Simulation summary

crystal	space group	system	method	remark	result
Zn2HgCdSe4	P-42m	same cell size and shape as CdHgZn2S4	PET-OMAD-S (machine-learned potential)	without LO-TO splitting	top zone-centre optical mode 272 cm⁻¹
Cu2Si	R-3m	-	r²SCAN	-	ρ0λ along c 11.24 10⁻¹⁶ Ω m²
Ba3MgO	Pm-3m	+2% biaxial strain in the (001) plane, other dimensions held	GGA-PBEsol	-	min. optical phonon freq. at Γ (imag. as negative) -52.06 cm⁻¹
InZnTi4P2	P-6m2	-	HSE06	-	formation energy -0.71 eV/atom
PdCa3Ba	Pm-3m	-	SCAN+rVV10	doubtful	electronic density of states near the Fermi level (within about 0.2 eV) 0.820 states/eV per atom
Fe4Ag5	I4/mmm	on the lattice of Fe4Pt5	LDA	-	electronic density of states near the Fermi level (within about 0.2 eV) 0.617 states/eV per atom; spin polarisation in the vicinity of the Fermi level -42.30 %; largest single-site spin moment (m_max) 2.448 μB
Zn2STe	P-4m2	-0.8% strain applied along the [001] axis	Stillinger-Weber (force field)	-	volume 24.2 Å^3/atom
AgIn4LaS8	R3m	-	PET-OMat-S (machine-learned potential)	-	formation energy -0.76 eV/atom